Calculated properties

Compound & Space group & Functional & Result \\
\hline
Mg2BaSb2 & I4/mmm, No. 139 & r2SCAN+rVV10 & in-plane (ab) hole effective mass 1.2 mₑ; hole eff. mass (c direction) 0.21 mₑ \\
Ag3AsO4 (trisilver arsenate) & C2/c, No. 15 & r2SCAN meta-GGA & m* of holes at 11° from the normal to (001) 1.4 mₑ; m_h* along b 2.2 mₑ; m* of holes at 11° from the a-axis 3.0 mₑ \\
MoYGe & Pnma, No. 62 & r2SCAN meta-GGA & average interband ε₂ between 800 and 2500 nm 25 \\
AlIrMnTa & F-43m, No. 216 & r2SCAN+SOC & band gap E_g including spin-orbit coupling (r2SCAN) 0.27 eV \\
Sillén-type BiBaO2Br & - & r2SCAN meta-GGA & effective mass of electrons 0.80 mₑ \\
Ti4Bi3 & I-43d & r2SCAN meta-GGA & total magnetic moment per atom 0.00 μ_B/atom \\
AgV3 & Cmmm, No. 65 & r2SCAN meta-GGA & V–V nearest-neighbor distance 2.53 Å; Ag–Ag nearest-neighbor distance 2.64 Å \\
Sn2Ag3Ca2 & C2/m, No. 12 & r2SCAN meta-GGA & reflectance at 450 nm 53 %; reflectance at 550 nm 58 %; reflectance at 633 nm 58 %; reflectance at 650 nm 58 % \\
ZrCu4Te4 & I-42m, No. 121 & r2SCAN+rVV10 shifted to the HSE06 gap & long-wavelength refractive index 3.13; electronic dielectric constant 9.77; real refractive index (589 nm) 3.79; zero-frequency electronic birefringence Δn(0) 0.041; optical birefringence at 589 nm 0.052; lowest photon energy with direct absorption coefficient α_dir ≥ 1 μm⁻¹ 2.21 eV \\
Ca2La8Cr5Ti5O30 & P-1 & r2SCAN+U shifted to the HSE06 gap & long-wavelength refractive index 2.38; electronic dielectric constant 5.68; real refractive index (589 nm) 1.86; zero-frequency electronic birefringence Δn(0) 0.037; optical birefringence at 589 nm 0.223; lowest photon energy with direct absorption coefficient α_dir ≥ 1 μm⁻¹ 1.45 eV \\
Bi2Sb2Te3 & R-3m, No. 166 & r2SCAN+rVV10 & Fermi-level density of states 0.035 per eV per atom \\
ScMgCu4Al2 & P4/mmm & r2SCAN meta-GGA & rigidity modulus 51.8 GPa; elastic modulus (E) 134 GPa; Poisson's ratio ν 0.30; calculated density 5.48 g/cm3; inverse volume compressibility 111 GPa; universal elastic anisotropy index 0.89 \\
AlBiO3 & Pmc21, No. 26 & r2SCAN meta-GGA & n(Bi 6s) per atom summed over filled states 1.7; VBM-referenced center of mass of the occupied Bi 6s partial DOS -8.24 eV; n(Bi 6p) per atom summed over filled states 1.3; VBM-referenced center of mass of the occupied Bi 6p partial DOS -3.60 eV; n(Al 3p) per atom summed over filled states 0.7; VBM-referenced center of mass of the occupied Al 3p partial DOS -4.39 eV \\
Pd2CoCs2Se4 & Fmmm, No. 69 & r2SCAN+rVV10 shifted to the HSE06 gap & n (E ∥ a, λ = 589 nm) 3.47; n_b(589 nm) 3.25; refractive index n in the crystallographic c direction at λ = 589 nm 2.85 \\
MgTl6Cl8 & Fm-3m, No. 225 & r2SCAN+rVV10 & thallium electric field gradient (V_zz) 8.23 ×10²¹ V/m²; Tl-site field-gradient asymmetry parameter 0.41; magnesium electric field gradient (V_zz) 0.00 ×10²¹ V/m² \\
2H-NbLiSe2 & - & HSE06 hybrid DFT & calculated smallest valence-to-conduction band separation at the same k-point 1.66 eV; calculated SOC-corrected band gap 1.00 eV \\
SnAl2Ti5 & I4/mmm, No. 139 & r2SCAN meta-GGA & C11 170 GPa; C12 85.7 GPa; C13 91.5 GPa; C33 162 GPa; C44 108 GPa; C66 95.4 GPa \\
CoSb3P6O24 & P1, No. 1 & r2SCAN+U & n(P 3p) per atom summed over filled states 1.1; VBM-referenced center of mass of the occupied P 3p partial DOS -5.39 eV; n(O 2p) per atom summed over filled states 5.1; VBM-referenced center of mass of the occupied O 2p partial DOS -3.04 eV \\
ordered Rb0.5K0.5VBr4 & R-3, No. 148 & r2SCAN+U+rVV10 & magnetic moment at the V site 1.76 Bohr magnetons \\
VSnS2 & R-3m, No. 166 & r2SCAN meta-GGA & average volume of tin atoms by Bader partitioning 27.6 Å3; average volume of vanadium atoms by Bader partitioning 9.2 Å3; average volume of sulfur atoms by Bader partitioning 22.9 Å3 \\
TlNpO6Te & P1, No. 1 & HSE06 hybrid DFT & calculated bandgap 2.62 eV \\
Cs2PSe5 & P-1, No. 2 & r2SCAN+rVV10 & C44 9.2 GPa; C55 6.6 GPa; C66 5.0 GPa; C14 -1.0 GPa; C15 0.7 GPa; C16 -0.4 GPa \\
TiCrGe & I4/mmm & r2SCAN meta-GGA & largest on-site spin moment (sphere-integrated) 2.81 Bohr magnetons; average spin splitting within 1 eV below the valence band maximum 0.133 eV; avg. spin splitting (CBM to CBM + 1 eV) 0.24 eV; energy change from the most favourable altermagnetic order to the most favourable competing order 42 meV per magnetic atom \\
VTa3Ca3N8 & R-3m, No. 166 & r2SCAN meta-GGA & calcium electric field gradient (V_zz) -3.53 ×10²¹ V/m²; Ca-site field-gradient asymmetry parameter 0.21; absolute value of eQV_zz/h at the calcium nucleus 3.49 MHz; Ca NQR frequency ν_NQR (highest line) 0.744 MHz; tantalum electric field gradient (V_zz) 11.9 ×10²¹ V/m²; Ta-site field-gradient asymmetry parameter 0.41 \\
ordered Ba1.5Sr0.5ZnWO6 & R3m, No. 160 & r2SCAN meta-GGA & n(O 2p) per atom summed over filled states 5.1; VBM-referenced center of mass of the occupied O 2p partial DOS -2.08 eV \\
Sn4Pd4Y3 & Immm, No. 71 & r2SCAN meta-GGA & perceptual lightness L* 74; colour parameter a* 3; colour coordinate b* -2; chroma C* 4 \\
CuNi2Mn3(PO4)6 & P1 & r2SCAN+U & n(Cu 3d) per atom summed over filled states 9.1; VBM-referenced center of mass of the occupied Cu 3d partial DOS -3.25 eV; n(Ni 3d) per atom summed over filled states 8.2; VBM-referenced center of mass of the occupied Ni 3d partial DOS -3.51 eV; n(Mn 3d) per atom summed over filled states 4.8; VBM-referenced center of mass of the occupied Mn 3d partial DOS -5.18 eV \\
NaAgZnCl4 & Imma & r2SCAN shifted to the HSE06 gap & long-wavelength refractive index 1.77; electronic dielectric constant 3.14; real refractive index (589 nm) 1.80; zero-frequency electronic birefringence Δn(0) 0.021; optical birefringence at 589 nm 0.026; V_d 36 \\
Al2ZnY8 & C2/m, No. 12 & r2SCAN meta-GGA & rigidity modulus 24.2 GPa; elastic modulus (E) 62.1 GPa; Poisson's ratio ν 0.28; calculated density 4.48 g/cm3; inverse volume compressibility 46.2 GPa; universal elastic anisotropy index 1.2 \\
Th6Mn23-type Zr6Fe23 & Fm-3m & r2SCAN+SOC & orbital moment μ_L of Zr for spins parallel to the a axis -0.015 Bohr magnetons \\
Ba6Ca6Mg(CO3)13 & R3 & r2SCAN meta-GGA & nearest-neighbour C–O distance 1.28 Å; nearest-neighbour Mg–O distance 2.05 Å; nearest-neighbour Ca–O distance 2.35 Å; nearest-neighbour Ba–O distance 2.67 Å \\
ZnBa8Ge2 & C2/m, No. 12 & r2SCAN meta-GGA & zinc electric field gradient (V_zz) 0.96 ×10²¹ V/m²; Zn-site field-gradient asymmetry parameter 0.95; absolute value of eQV_zz/h at the zinc nucleus 2.82 MHz; Zn NQR frequency ν_NQR (highest line) 0.754 MHz; germanium electric field gradient (V_zz) 1.92 ×10²¹ V/m²; Ge-site field-gradient asymmetry parameter 0.78 \\